Simulation summary

amorphous In-Ga-Zn-O (In:Ga:Zn = 1:4:1), O atom (bonded to 1 In and 2 Ga; 3.75 Å from the defect) at interstitial H (charge -1; as H on metal; nearest metals Zn at 1.7 Å, Zn at 1.7 Å, Ga at 2.6 Å, Ga at 3.1 Å and In at 3.3 Å); LAK on r2SCAN geometries (remark: such values missed their lab check; a learned potential made the glass; usually not the lowest form at this charge); quadrupole coupling C_Q of ¹⁷O: 4.81 MHz
amorphous In-Ga-Zn oxide (In:Ga:Zn = 1:3:2), O atom (neighbours Ga at 1.85 Å (which has 4 O), Ga at 1.88 Å (4 O), Zn at 1.96 Å (4 O); 3.54 Å from the defect) at an O vacancy (charge 0; the missing O was bonded to 1 Ga and 3 Zn; nearest metals Zn at 1.2 Å, Ga at 1.4 Å, Zn at 3.0 Å, Zn at 3.2 Å and Ga at 3.2 Å); HSE06 on r2SCAN geometries (remark: such values missed their lab check; a learned potential made the glass; includes a lasting rearrangement of the glass); quadrupole coupling C_Q of ¹⁷O: 5.10 MHz; field-gradient asymmetry η: 0.24
non-crystalline Ga-Zn oxide of metal composition Ga:Zn = 1:1, O atom (bonded to 1 Ga and 2 Zn at 1.80 to 1.97 Å), defect-free, quenched sample 8; r2SCAN (remark: such values missed their lab check; a learned potential made the glass); quadrupole coupling C_Q of ¹⁷O: 4.85 MHz; field-gradient asymmetry η: 0.51
non-crystalline In-Zn oxide of metal composition In:Zn = 1:5, O atom (bonded to 3 In and 1 Zn; 3.13 Å from the defect) at an O vacancy holding one H (charge -1; as H on metal; the missing O was bonded to 2 In and 2 Zn; nearest metals Zn at 1.8 Å, In at 2.3 Å, In at 2.4 Å, Zn at 2.7 Å and Zn at 3.6 Å); r2SCAN (remark: such values missed their lab check; a learned potential made the glass; it may ionize in a larger cell; metals trap two of the electrons, and in HSE06 such forms are almost never as stable as charge +1; the sign means little, as η is near 1); quadrupole coupling C_Q of ¹⁷O: -2.37 MHz; field-gradient asymmetry η: 0.99
amorphous In-Zn oxide (In:Zn = 2:1), O atom (bonded to 3 In and 1 Zn at 1.90 to 2.25 Å), defect-free, quenched sample 6; HSE06 on r2SCAN geometries (remark: such values missed their lab check; a learned potential made the glass); quadrupole coupling C_Q of ¹⁷O: 1.84 MHz
non-crystalline Ga-Zn oxide of metal composition Ga:Zn = 5:1, O atom (bonded to 1 Ga and 2 Zn; 2.90 Å from the defect) at an O vacancy holding two H (charge 0; as two H on metals; the missing O was bonded to 2 Ga and 1 Zn; nearest metals Ga at 1.7 Å, Ga at 1.9 Å, Zn at 2.0 Å, Ga at 3.0 Å and Ga at 3.2 Å); HSE06 on r2SCAN geometries (remark: such values missed their lab check; a learned potential made the glass); quadrupole coupling C_Q of ¹⁷O: 5.39 MHz
non-crystalline In-Ga oxide of metal composition In:Ga = 1:5, O atom (bonded to 1 In and 2 Ga; 2.94 Å from the defect) at interstitial H (charge -1; as a hydroxyl; nearest metals Ga at 2.3 Å, Ga at 2.8 Å, Ga at 2.8 Å, Ga at 2.8 Å and Ga at 3.2 Å); HSE06 on r2SCAN geometries (remark: such values missed their lab check; a learned potential made the glass; the structure isn't a minimum in HSE06; metals trap two of the electrons, and in HSE06 such forms are almost never as stable as charge +1); quadrupole coupling C_Q of ¹⁷O: 6.34 MHz
non-crystalline In-Zn oxide of metal composition In:Zn = 5:1, O atom (bonded to 1 In and 3 Zn; 3.18 Å from the defect) at an O vacancy (charge 0; the missing O was bonded to 2 In and 1 Zn; nearest metals Zn at 1.7 Å, In at 2.1 Å, In at 2.5 Å, Zn at 2.7 Å and In at 3.0 Å); LAK on r2SCAN geometries (remark: such values missed their lab check; a learned potential made the glass; it may ionize in a larger cell); quadrupole coupling C_Q of ¹⁷O: 1.08 MHz
amorphous In-Ga-Zn-O (In:Ga:Zn = 2:3:1), O atom (bonded to 1 In, 1 Ga and 1 Zn; 3.28 Å from the defect) at an O vacancy (charge 0; the missing O was bonded to 1 In and 2 Ga; nearest metals Ga at 1.5 Å, In at 1.9 Å, Ga at 2.4 Å, Ga at 3.3 Å and Ga at 3.7 Å); HSE06 on r2SCAN geometries (remark: such values missed their lab check; a learned potential made the glass); quadrupole coupling C_Q of ¹⁷O: 4.55 MHz
non-crystalline In-Ga oxide of metal composition In:Ga = 2:1, O atom (bonded to 4 In at 2.11 to 2.18 Å) (the lower in coupling of 2 such), defect-free, quenched sample 5; HSE06 on r2SCAN geometries (remark: such values missed their lab check; a learned potential made the glass); quadrupole coupling C_Q of ¹⁷O: 1.96 MHz
non-crystalline In-Ga oxide of metal composition In:Ga = 1:2, O atom (bonded to 2 In and 2 Ga; 3.09 Å from the defect) at interstitial H (charge -1; as H on metal; nearest metals Ga at 1.7 Å, Ga at 1.9 Å, In at 3.3 Å, Ga at 3.4 Å and Ga at 3.4 Å); LAK on r2SCAN geometries (remark: such values missed their lab check; a learned potential made the glass; usually not the lowest form at this charge); quadrupole coupling C_Q of ¹⁷O: -3.47 MHz
a-InGaZnO4 (cooling rate 3 K/ps), O atom (bonded to 1 In, 1 Ga and 2 Zn; 2.96 Å from the defect) at an O vacancy holding one H (charge -1; as H on metal; the missing O was bonded to 2 Ga and 2 Zn; nearest metals Ga at 1.6 Å, Zn at 1.7 Å, Zn at 2.0 Å, Ga at 2.5 Å and Zn at 3.4 Å); r2SCAN (remark: such values missed their lab check; a learned potential made the glass; it may ionize in a larger cell; metals trap two of the electrons, and in HSE06 such forms are almost never as stable as charge +1); quadrupole coupling C_Q of ¹⁷O: 2.46 MHz; field-gradient asymmetry η: 0.35
amorphous In-Zn oxide (In:Zn = 1:3), O atom (bonded to 1 In and 2 Zn at 1.91 to 2.05 Å), defect-free, quenched sample 6; HSE06 on r2SCAN geometries (remark: such values missed their lab check; a learned potential made the glass); quadrupole coupling C_Q of ¹⁷O: 4.29 MHz
non-crystalline Ga-Zn oxide of metal composition Ga:Zn = 2:1, O atom (bonded to 3 Ga and 1 Zn at 1.86 to 2.17 Å), defect-free, quenched sample 6; r2SCAN (remark: such values missed their lab check; a learned potential made the glass); quadrupole coupling C_Q of ¹⁷O: -2.00 MHz; field-gradient asymmetry η: 0.69
non-crystalline In-Zn oxide of metal composition In:Zn = 1:1, O atom (bonded to 1 In and 3 Zn; 2.91 Å from the defect) at interstitial H (charge -1; as H on metal; nearest metals Zn at 1.6 Å, Zn at 1.6 Å, In at 2.9 Å, In at 2.9 Å and In at 3.2 Å); r2SCAN (remark: such values missed their lab check; a learned potential made the glass; usually not the lowest form at this charge; includes a lasting rearrangement of the glass); quadrupole coupling C_Q of ¹⁷O: -2.25 MHz; field-gradient asymmetry η: 0.88
amorphous In-Ga-Zn-O (In:Ga:Zn = 4:1:1), O atom (bonded to 3 In; 3.37 Å from the defect) at an O vacancy (charge 0; the missing O was bonded to 4 In; nearest metals In at 1.9 Å, In at 2.2 Å, In at 2.3 Å, In at 2.7 Å and In at 3.9 Å); r2SCAN (remark: such values missed their lab check; a learned potential made the glass); quadrupole coupling C_Q of ¹⁷O: 4.41 MHz; field-gradient asymmetry η: 0.83